With r²SCAN, we obtain for B on Ga's site at the threading screw (c-type) dislocation in GaN (space group P63mc) (Burgers vector [0001], line along [0001], lowest core structure found, one defect per 10.4 Å of line) a nearest-neighbour distance of B in the bulk, charge state 0 of 1.66 Å, a Löwdin partial charge of B in the bulk for the 0 charge state of 0.41 e and a V_rel in bulk (charge state 0) of -13.2 Å^3.